First-principles data

Ti2Co4Al3 in No. 164, neutral vacant Ti site, 36-site supercell / DFT (PBEsol) / mean outward NN displacement Δr around the defect: -0.011 Å / maximum host-atom displacement: 0.075 Å
SrMg2Au4Al in No. 166, (10-10)-oriented surface, 5.2 Å thick film / HSE06 hybrid DFT / D(E) averaged from about 0.2 eV below to about 0.2 eV above E_F: 0.331 states/eV per atom
TaWS3Te in No. 8, 2D form, 1 monolayer / optB88-vdW (remark: doubtful) / vacuum work function: 5.70 eV
Cu3SbS4 in No. 215 / GAM / D(E) averaged from about 0.4 eV below to about 0.4 eV above E_F: 0.364 states/eV per atom